First-principles data

Formula	Symmetry	Functional	Result
KPb2(CO3)2F	P63/mmc	r²SCAN+rVV10	hole mass (in the ab plane) 0.84 m_e; hole mass (along c) 2.3 m_e
CuInHfTe2Se	Cmcm	r²SCAN+rVV10	hole mass (along b) 0.14 m_e; hole mass (along c) 0.23 m_e; hole mass (along a) 0.34 m_e
NaCa2AsO	P4/mmm	DFT-r2SCAN	hole mass (in the ab plane) 0.93 m_e; hole mass (along c) 0.12 m_e
Cr5Ga	Cmmm	DFT-r2SCAN	hole mass (along c) 0.62 m_e; hole mass (along a) 0.77 m_e; hole mass (along b) 12 m_e
ZrS4Cl6	P-1	r²SCAN+rVV10	hole mass (at 20° from [01−1]) 0.87 m_e; hole mass (at 19° from [1−10]) 3.3 m_e; hole mass (at 10° from [101]) 16 m_e
BiScSe3	P21/m	r²SCAN+rVV10	hole mass (normal to the ab plane) 0.29 m_e; hole mass (along b) 0.97 m_e; hole mass (along a) 1.1 m_e
SrV2O2F8	C2/m	r²SCAN+rVV10	hole mass (along b) 6.6 m_e; hole mass (at 16° from a) 6.9 m_e; hole mass (at 16° from the normal to the ab plane) 8.9 m_e
SrTmCuSe3	Cmcm	DFT-r2SCAN	hole mass (along a) 0.46 m_e; hole mass (along c) 0.98 m_e; hole mass (along b) 1.8 m_e